With r²SCAN, we obtain for Sn substituting for Ti in amorphous TiSi (mean across local environments, one per site) (remark: not checked against measurements; a learned potential made the glass; other atoms move most in some hops; some hops end in hardly any well; some hops differ from the host atom's; sites were chosen for an easy hop of the host's atom) a ΔE_a vs Ti self-diffusion, vacancy hop (barrier difference − binding) of -0.51 eV.

With PBEsol on r2SCAN geometries, we obtain for Au substituting for Ti in amorphous Ti42Si8N50 (mean across local environments, one per site) (remark: not checked against measurements; a learned potential made the glass; some hops differ from the host atom's; some hops don't start from their lowest state; other atoms move most in some hops; sites were chosen for an easy hop of the host's atom) a ΔE_a vs Ti self-diffusion, vacancy hop (barrier difference − binding) of -0.78 eV.

Calculations on Al substituting for Ti in amorphous Ti42Si8N50 (mean across local environments, one per site) with r²SCAN (remark: not checked against measurements; a learned potential made the glass; other atoms move most in some hops; some hops differ from the host atom's; sites were chosen for an easy hop of the host's atom) yield a ΔE_a vs Ti self-diffusion, vacancy hop (barrier difference − binding) of -0.81 eV.